Computed values

At the PBE0-D3(BJ)//ωB97X-D3(BJ) level, the reactant complex of the gas-phase reaction Hf(CH3O)(MeCp)2(CH3) + SiH3NHSiH3 → Hf(N(SiH3)2)(CH3O)(MeCp)(CH3) + MeCpH (singlet; second reactant: a molecular model of an imide bridge; surface modeled: silicon nitride; MeCpH: 1-methylcyclopentadiene) (remark: not checked against measurements) shows an enthalpy relative to the separated reactants at 298 K of -33.5 kJ mol⁻¹.